{"formula": "tetragonal Nb2PtNi", "sg": "No. 123", "case": "neutral Pt-on-Nb antisite defect, 32-atom cell", "xc": "r2SCAN", "density of states within about 0.4 eV of the Fermi level [states/eV per atom]": 0.711}
{"formula": "Mo2CrPdN", "sg": "P4/mmm", "xc": "r2SCAN", "remark": "doubtful", "volume [Å³/atom]": 13}
{"formula": "tetragonal Mg2LaPd2", "sg": "No. 139", "case": "La-site Sc, 1 in 5", "xc": "PBEsol", "density of states within about 0.4 eV of the Fermi level [states/eV per atom]": 0.530}
{"formula": "rhombohedral Mg2SeTe", "sg": "No. 166", "xc": "PBEsol+D4", "hole mass (harmonic mean over directions) [m_e]": 0.301, "shear modulus (Hill average) [GPa]": 39.63, "Young's modulus (Hill average) [GPa]": 97.14, "elastic constant C11 [GPa]": 110.5, "elastic constant C12 [GPa]": 31.97}
{"formula": "tetragonal TaP", "sg": "No. 109", "case": "P-site As, 1 in 18", "xc": "PBEsol", "calculated gap between filled and empty levels [eV]": 0.000}
{"formula": "tetragonal RbMgSb", "sg": "No. 129", "xc": "LDA", "electron effective mass [m_e]": 0.27}
{"formula": "cubic HfIrCoIn", "sg": "No. 216", "case": "(110) facet, 6.7 Å film", "xc": "PBEsol", "remark": "doubtful: the cells may be in different spin or electronic states, so their differences needn't come from the stated change", "magnetic moment [μB/atom]": 0.0}
{"formula": "monoclinic Gd2Ge2O7", "sg": "No. 12", "case": "(110) facet, 16.6 Å film", "xc": "HSEsol", "calculated band gap [eV]": 5.1}
{"formula": "monoclinic TiNiSnS3", "sg": "No. 11", "xc": "vdW-DF2", "volume [Å³/atom]": 21}
{"formula": "trigonal TaPt2SSe5", "sg": "No. 156", "case": "S-site Sb, 1 in 4", "xc": "r2SCAN+D3(BJ)", "density of states within about 0.4 eV of the Fermi level [states/eV per atom]": 0.279}
{"formula": "tetragonal CeCoSb2", "sg": "No. 129", "xc": "r2SCAN", "remark": "doubtful: it includes the strain energy of another functional's geometry", "formation energy [eV/atom]": -0.7}
{"formula": "rhombohedral BaCN2", "case": "C-site Al, 1 in 12", "xc": "DD-PBE0", "calculated widest gap near the Fermi level [eV]": 2.352, "net spin moment of the cell [μB]": 1, "largest spin moment on one atom [μB]": 0.393}